{"compound": "AlGaTiO5", "space_group": "Cmc21", "method": "r2SCAN", "mean Ga–neighbor distance (6 nearest neighbors) [Å]": 2.005}
{"compound": "Sc3GaN4", "space_group": "C2/c", "method": "r2SCAN", "mean Ga–neighbor distance (6 nearest neighbors) [Å]": 2.201}